amorphous InGaZnO4 (cooled at 3 K/ps), Ga atom (bonded to 4 O; 3.42 Å from the defect) at an O vacancy holding two H (charge 0; as two H on metals; the missing O was bonded to 2 In and 1 Ga; nearest metals Ga at 1.9 Å, In at 2.0 Å, In at 2.5 Å, Zn at 3.1 Å and Ga at 3.4 Å) by HSE06 on r2SCAN geometries (remark: such values missed their lab check; a learned potential made the glass; the sign means little, as η is near 1) -> quadrupole coupling C_Q of ⁷¹Ga -17.3 MHz